Simulation summary

In2AlSbAs2 (Imm2, no. 44) (fixed In2GaSbAs2 cell) was studied in GGA-PBEsol, where its mean distance to the closest neighbouring atom equals 2.551 Å and its average distance from the Al site to its 4 nearest neighbors equals 2.556 Å.